Simulation summary

Task: estimate the RPBE + Boltzmann transport result for Pd5AgP (P4/mmm) (remark: the same calculation in r2SCAN missed its lab check).
Answer: ρ$_{ph}$ along the a axis at 673 K 24.9 uOhm cm, c-axis phonon-limited resistivity at 673 K 31.4 uOhm cm and ρ$_{ph}$,avg at 673 K (average over directions) 26.8 uOhm cm

Task: estimate the PBEsol + Boltzmann transport result for hcp Os.
Answer: ρ$_{ph}$ along the a axis at 673 K 18.6 uOhm cm, c-axis phonon-limited resistivity at 673 K 12.6 uOhm cm and ρ$_{ph}$,avg at 673 K (average over directions) 16.1 uOhm cm

Q: What does r2SCAN with spin–orbit coupling + Boltzmann transport give for Au2Be (I4/mmm) (remark: the same calculation in r2SCAN missed its lab check)?
A: The ρ$_{ph}$ along the a axis at 673 K is 22.4 uOhm cm, the c-axis phonon-limited resistivity at 673 K is 23.2 uOhm cm and the ρ$_{ph}$,avg at 673 K (average over directions) is 22.6 uOhm cm.

Task: estimate the r2SCAN with spin–orbit coupling + Boltzmann transport result for YPd2Si2 (I4/mmm) (remark: the same calculation in r2SCAN missed its lab check).
Answer: ρ$_{ph}$ along the a axis at 673 K 50.6 uOhm cm, c-axis phonon-limited resistivity at 673 K 21.7 uOhm cm and ρ$_{ph}$,avg at 673 K (average over directions) 35.1 uOhm cm

Q: What does r2SCAN + Boltzmann transport give for tetragonal ZrAl$_{3}$ (D023 structure) (remark: this method missed its lab check)?
A: The ρ$_{ph}$ along the a axis at 673 K is 21.4 uOhm cm, the c-axis phonon-limited resistivity at 673 K is 42.3 uOhm cm and the ρ$_{ph}$,avg at 673 K (average over directions) is 25.6 uOhm cm.

Q: What does r2SCAN + Boltzmann transport give for α-BiLi (remark: this method missed its lab check)?
A: The ρ$_{ph}$ along the a axis at 673 K is 22.0 uOhm cm, the c-axis phonon-limited resistivity at 673 K is 56.9 uOhm cm and the ρ$_{ph}$,avg at 673 K (average over directions) is 27.7 uOhm cm.

Task: estimate the r2SCAN + Boltzmann transport result for h-TiAl$_{2}$ (with the a axis shorter than b) (remark: this method missed its lab check).
Answer: ρ$_{ph}$ along the a axis at 673 K 30.5 uOhm cm, phonon-limited electrical resistivity along b at 673 K 43.6 uOhm cm, c-axis phonon-limited resistivity at 673 K 54.2 uOhm cm and ρ$_{ph}$,avg at 673 K (average over directions) 40.5 uOhm cm

Task: estimate the r2SCAN + Boltzmann transport result for Pd$_{2}$MgCa$_{2}$ (Immm) (remark: this method missed its lab check).
Answer: ρ$_{ph}$ along the a axis at 673 K 14.0 uOhm cm, phonon-limited electrical resistivity along b at 673 K 16.6 uOhm cm, c-axis phonon-limited resistivity at 673 K 20.8 uOhm cm and ρ$_{ph}$,avg at 673 K (average over directions) 16.7 uOhm cm

Task: estimate the r2SCAN with spin–orbit coupling + Boltzmann transport result for LuSi (Cmcm) (remark: the same calculation in r2SCAN missed its lab check).
Answer: ρ$_{ph}$ along the a axis at 673 K 126 uOhm cm, phonon-limited electrical resistivity along b at 673 K 76.8 uOhm cm, c-axis phonon-limited resistivity at 673 K 22.9 uOhm cm and ρ$_{ph}$,avg at 673 K (average over directions) 46.4 uOhm cm

Q: What does RPBE + Boltzmann transport give for LuOs2 (P63/mmc) (remark: the same calculation in r2SCAN missed its lab check; the mean free path is too short for Boltzmann transport to be reliable)?
A: The ρ$_{ph}$ along the a axis at 673 K is 241 uOhm cm, the c-axis phonon-limited resistivity at 673 K is 104 uOhm cm and the ρ$_{ph}$,avg at 673 K (average over directions) is 168 uOhm cm.

Q: What does RPBE + Boltzmann transport give for CaAg (Cmcm) (remark: the same calculation in r2SCAN missed its lab check)?
A: The ρ$_{ph}$ along the a axis at 673 K is 31.4 uOhm cm, the phonon-limited electrical resistivity along b at 673 K is 26.1 uOhm cm, the c-axis phonon-limited resistivity at 673 K is 15.1 uOhm cm and the ρ$_{ph}$,avg at 673 K (average over directions) is 22.0 uOhm cm.

Q: What does r2SCAN + Boltzmann transport give for Al8Mo3 (C2/m) (remark: this method missed its lab check; it has a gap in HSE06, so may be no metal)?
A: The intrinsic (phonon) resistivity ρ$_{xx}$ along a at 673 K is 293 uOhm cm, the yy component of the phonon-limited resistivity tensor at T = 673 K, b direction is 665 uOhm cm, the ρ$_{zz}$ at 673 K (phonon-limited) is 303 uOhm cm, the phonon-limited resistivity at 673 K, xz component is -76.5 uOhm cm and the ρ$_{ph}$,avg at 673 K (average over directions) is 345 uOhm cm.